DFT results

At the r²SCAN level, Cd on Ga's site in wurtzite GaN in P63mc shows a distance from the Cd atom to its nearest neighbour, N (charge 0) of 2.16 Å, a displacement of the Cd atom from the lattice site (charge 0) of 0.04 Å, a distance from the Cd atom to its nearest neighbour, N (charge -1) of 2.18 Å and a displacement of the Cd atom from the lattice site (charge -1) of 0.04 Å.